Computed values

DFT (PBEsol) run on OH-terminated α-cristobalite SiO₂(101) with 4.9 single Si-OH groups per nm², band of the O-H stretch of OH bonded to Hf and Zn (one mode per cell) at the reacting site after the step Hf-O-H* + ZnEt2 → Hf-O-ZnEt* + C2H6 (earlier: HfCl4 binds at O-H and loses Cl as HCl, then H2O replaces the grafted group's Cl with OH, releasing HCl (three times)), 1.6 nm² surface cell (remark: not checked against measurements; another conformer than in r2SCAN+rVV10; the product may have lower forms) finished: infrared intensity (per cell, field normal to the surface) = 50 km/mol
rev-vdW-DF2 run on Si(001)-2×1 with all other surface sites capped by H, band of the Si-H stretch of SiH bonded to three Si (one mode per cell) beside the reacting site before the step H2O(g) → OH* + H* (at the two atoms of one dimer (bare Si and bare Ge)), 2.4 nm² surface cell (remark: not checked against measurements) finished: infrared intensity (per cell, field normal to the surface) = 18 km/mol
DFT (PBEsol) run on β-Si₃N₄(101̄0) with NH₂ and NH coverages of 4.5 and 4.5 nm⁻², band of the symmetric C-H stretch of CH3 bonded to N (the lower in wavenumber of 2 such; one mode per cell) at the reacting site after the step N-H* + Hf(NMe2)4 → N-Hf(NMe2)3* + HNMe2, 1.3 nm² surface cell (remark: not checked against measurements; the product may have lower forms; rough, from few k-points) finished: infrared intensity (per cell, summed over both in-plane directions) = 380 km/mol